First-principles data

formula & space group & system & theory & remark & result \\
\hline
zinc blende boron phosphide & - & silver at the boron position & DD-RSH-CAM & - & photoluminescence linewidth at 300 K for recombination of a valence-band hole with the defect in charge state -1 0.22 eV \\
magnesium aluminate spinel & - & ruthenium at the magnesium position & HSE06 & - & PL band width W(300 K) for electron capture by the +1 state 0.75 eV \\
rutile magnesium fluoride & P4_2/mnm & niobium at the magnesium position & HSE06 & - & PL band width W(300 K) for electron capture by the +2 state 0.88 eV \\
ordered AlSb0.125As0.875 & F-43m & carbon at the aluminum position, ordered alloy, 16e site, 3 As + 1 Sb neighbours at a mean 2.49 Å & DD-RSH-CAM & this method missed its lab check on levels & photoluminescence linewidth at 300 K for recombination of a valence-band hole with the defect in charge state 0 0.22 eV \\
ordered Mg0.5Zn0.5Se & P-4m2 & lead at the zinc position, atomically ordered alloy & HSE06 & - & PL band width W(300 K) for electron capture by the +1 state 0.34 eV \\
ordered In0.5Al0.5P & P-4m2 & strontium at the indium position & HSE06 & not checked against measurements & PL band width W(300 K) for electron capture by the 0 state 0.30 eV \\
zinc blende ZnS & F-43m & bismuth at the zinc position & HSE06 & - & photoluminescence linewidth at 300 K for recombination of a valence-band hole with the defect in charge state 0 0.45 eV \\
ordered Ga0.25Al0.75P & P-43m & lithium at the gallium position, atomically ordered alloy & DD-RSH-CAM & not converged with the cell's size & PL band width W(300 K) for electron capture by the -1 state 0.37 eV \\
sinoite (disilicon dinitride oxide) & - & chromium at the silicon position & HSE06 & this method missed its lab check on levels & PL band width W(300 K) for electron capture by the 0 state 0.86 eV \\
LiNbO3-type lithium tantalate & - & platinum at the tantalum position & DD-RSH-CAM & a charge may not be stable & PL band width W(300 K) for electron capture by the 0 state 0.75 eV \\
wurtzite beryllium oxide & - & platinum at the beryllium position & HSE06 & - & PL band width W(300 K) for electron capture by the 0 state 0.95 eV \\
gallium phosphide & - & rhenium at the gallium position & DD-RSH-CAM & - & photoluminescence linewidth at 300 K for recombination of a valence-band hole with the defect in charge state -1 0.25 eV \\